{"compound": "amorphous InGaO_x (In/Ga = 1/5)", "system": "In atom (bonded to 6 O; 3.79 Å from the defect) at an O vacancy holding one H (charge -1; as H on metal; the missing O was bonded to 3 Ga; nearest metals Ga at 1.8 Å, Ga at 1.8 Å, Ga at 2.0 Å, Ga at 3.3 Å and Ga at 3.6 Å)", "method": "LAK on r2SCAN geometries", "remark": "such values missed their lab check, which had only other elements; a learned potential made the glass; metals trap two of the electrons, and in HSE06 such forms are almost never as stable as charge +1", "nuclear quadrupole interaction constant C_Q(¹¹⁵In) [MHz]": 179}
{"compound": "amorphous InGaO_x (In/Ga = 2/1)", "system": "In atom (bonded to 5 O and 1 H; to 6 O without the defect; 1.97 Å from the defect) at an O vacancy holding one H (charge +1; as H on metal; the missing O was bonded to 4 In; nearest metals In at 2.2 Å, In at 2.2 Å, In at 2.5 Å, In at 2.6 Å and Ga at 3.6 Å)", "method": "HSE06 on r2SCAN geometries", "remark": "such values missed their lab check, which had only other elements; a learned potential made the glass", "nuclear quadrupole interaction constant C_Q(¹¹⁵In) [MHz]": -100}
{"compound": "amorphous In-Zn oxide (In:Zn = 1:1)", "system": "In atom (bonded to 5 O; 3.98 Å from the defect) at an O vacancy (charge +2; the missing O was bonded to 4 In; nearest metals In at 2.2 Å, In at 2.3 Å, In at 2.4 Å, In at 2.8 Å and Zn at 3.2 Å)", "method": "r2SCAN", "remark": "such values missed their lab check, which had only other elements; a learned potential made the glass", "nuclear quadrupole interaction constant C_Q(¹¹⁵In) [MHz]": 224, "electric field gradient asymmetry parameter": 0.13}
{"compound": "amorphous InZnO_x (In/Zn = 2/1)", "system": "In atom (bonded to 5 O at 2.06 to 2.23 Å), no defects, quench #7", "method": "r2SCAN", "remark": "such values missed their lab check, which had only other elements; a learned potential made the glass", "nuclear quadrupole interaction constant C_Q(¹¹⁵In) [MHz]": -251, "electric field gradient asymmetry parameter": 0.31}
{"compound": "amorphous In-Zn oxide (In:Zn = 5:1)", "system": "In atom (bonded to 5 O; 2.95 Å from the defect) at an O vacancy holding two H (charge 0; as two H on metals; the missing O was bonded to 2 In and 1 Zn; nearest metals Zn at 1.9 Å, In at 2.2 Å, In at 2.4 Å, Zn at 3.2 Å and In at 3.4 Å)", "method": "HSE06 on r2SCAN geometries", "remark": "such values missed their lab check, which had only other elements; a learned potential made the glass; the structure isn't a minimum in HSE06", "nuclear quadrupole interaction constant C_Q(¹¹⁵In) [MHz]": -165}
{"compound": "amorphous InZnO_x (In/Zn = 1/2)", "system": "In atom (bonded to 6 O at 2.18 to 2.29 Å), no defects, quench #6", "method": "r2SCAN", "remark": "such values missed their lab check, which had only other elements; a learned potential made the glass", "nuclear quadrupole interaction constant C_Q(¹¹⁵In) [MHz]": -148, "electric field gradient asymmetry parameter": 0.80}
{"compound": "amorphous In-Ga oxide (In:Ga = 3:1)", "system": "In atom (bonded to 6 O; 3.07 Å from the defect) at interstitial H (charge +1; as a hydroxyl; nearest metals In at 2.5 Å, In at 2.7 Å, In at 2.9 Å, In at 3.0 Å and In at 3.1 Å)", "method": "LAK on r2SCAN geometries", "remark": "such values missed their lab check, which had only other elements; a learned potential made the glass", "nuclear quadrupole interaction constant C_Q(¹¹⁵In) [MHz]": 134}
{"compound": "amorphous In-Ga-Zn oxide (In:Ga:Zn = 10:1:1)", "system": "In atom (bonded to 6 O; 2.53 Å from the defect) at an O vacancy (charge +2; the missing O was bonded to 2 In and 1 Ga; nearest metals Ga at 1.3 Å, In at 2.4 Å, In at 2.5 Å, Zn at 2.9 Å and In at 3.3 Å)", "method": "LAK on r2SCAN geometries", "remark": "such values missed their lab check, which had only other elements; a learned potential made the glass; includes a lasting rearrangement of the glass", "nuclear quadrupole interaction constant C_Q(¹¹⁵In) [MHz]": 74}
{"compound": "amorphous InGaO_x (In/Ga = 1/1)", "system": "In atom (bonded to 6 O at 2.15 to 2.26 Å), no defects, quench #6", "method": "r2SCAN", "remark": "such values missed their lab check, which had only other elements; a learned potential made the glass", "nuclear quadrupole interaction constant C_Q(¹¹⁵In) [MHz]": 210, "electric field gradient asymmetry parameter": 0.20}
{"compound": "amorphous In-Ga-Zn oxide (In:Ga:Zn = 2:3:1)", "system": "In atom (bonded to 4 O; to 5 O without the defect; 3.08 Å from the defect) at interstitial H (charge -1; as a hydroxyl; nearest metals Ga at 2.4 Å, Ga at 2.5 Å, In at 2.6 Å, Ga at 2.7 Å and In at 2.9 Å)", "method": "LAK on r2SCAN geometries", "remark": "such values missed their lab check, which had only other elements; a learned potential made the glass; it may ionize in a larger cell; metals trap two of the electrons, and in HSE06 such forms are almost never as stable as charge +1", "nuclear quadrupole interaction constant C_Q(¹¹⁵In) [MHz]": -169}
{"compound": "amorphous In-Ga-Zn oxide (In:Ga:Zn = 5:1:6)", "system": "In atom (bonded to 6 O and 1 H; to 6 O without the defect; 2.08 Å from the defect) at interstitial H (charge -1; as H on metal; nearest metals In at 1.9 Å, In at 2.1 Å, Zn at 2.7 Å, Zn at 2.9 Å and In at 3.1 Å)", "method": "r2SCAN", "remark": "such values missed their lab check, which had only other elements; a learned potential made the glass; usually not the lowest form at this charge", "nuclear quadrupole interaction constant C_Q(¹¹⁵In) [MHz]": 265, "electric field gradient asymmetry parameter": 0.54}
{"compound": "glassy In2O3", "system": "In atom (bonded to 5 O; 2.66 Å from the defect) at an O vacancy (charge +2; the missing O was bonded to 4 In; nearest metals In at 2.5 Å, In at 2.5 Å, In at 2.5 Å, In at 2.7 Å and In at 3.5 Å)", "method": "r2SCAN", "remark": "such values missed their lab check, which had only other elements; a learned potential made the glass; the sign means little, as η is near 1", "nuclear quadrupole interaction constant C_Q(¹¹⁵In) [MHz]": -266, "electric field gradient asymmetry parameter": 0.99}
{"compound": "amorphous InGaZnO_x (In/Ga/Zn molar ratio 4/1/1)", "system": "In atom (bonded to 5 O; 2.63 Å from the defect) at an O vacancy (charge +2; the missing O was bonded to 2 In and 1 Ga; nearest metals In at 2.5 Å, Ga at 2.6 Å, In at 2.6 Å, In at 3.2 Å and In at 3.5 Å)", "method": "LAK on r2SCAN geometries", "remark": "such values missed their lab check, which had only other elements; a learned potential made the glass", "nuclear quadrupole interaction constant C_Q(¹¹⁵In) [MHz]": 215}
{"compound": "a-InGaZnO4 cooled at a rate of 3 × 10¹² K/s", "system": "In atom (bonded to 6 O; 3.86 Å from the defect) at an O vacancy (charge 0; the missing O was bonded to 1 In, 1 Ga and 1 Zn; nearest metals Zn at 1.5 Å, In at 1.6 Å, Ga at 2.6 Å, Ga at 3.3 Å and In at 3.7 Å)", "method": "HSE06 on r2SCAN geometries", "remark": "such values missed their lab check, which had only other elements; a learned potential made the glass", "nuclear quadrupole interaction constant C_Q(¹¹⁵In) [MHz]": 108}
{"compound": "amorphous In-Ga-Zn oxide (In:Ga:Zn = 2:1:2)", "system": "In atom (bonded to 5 O; 2.75 Å from the defect) at two interstitial H from a split H2 (charge 0; as one H on metal and a hydroxyl; the metals nearest to either H are Zn at 1.6 Å, In at 2.7 Å, In at 2.8 Å, Zn at 2.8 Å and In at 3.1 Å)", "method": "r2SCAN", "remark": "such values missed their lab check, which had only other elements; a learned potential made the glass", "nuclear quadrupole interaction constant C_Q(¹¹⁵In) [MHz]": 80, "electric field gradient asymmetry parameter": 0.61}
{"compound": "amorphous InGaZnO_x (In/Ga/Zn molar ratio 2/1/3)", "system": "In atom (neighbours O at 2.09, 2.21, 2.21, 2.23 and 2.37 Å; H at 1.88 Å; nearest metal Zn at 2.95 Å; 1.88 Å from the defect) at an O vacancy holding one H (charge -1; as H on metal; the missing O was bonded to 2 In, 1 Ga and 1 Zn; nearest metals In at 2.0 Å, In at 2.2 Å, Zn at 2.5 Å, Ga at 3.0 Å and Zn at 3.1 Å)", "method": "LAK on r2SCAN geometries", "remark": "such values missed their lab check, which had only other elements; a learned potential made the glass; metals trap two of the electrons, and in HSE06 such forms are almost never as stable as charge +1", "nuclear quadrupole interaction constant C_Q(¹¹⁵In) [MHz]": -259, "electric field gradient asymmetry parameter": 0.67}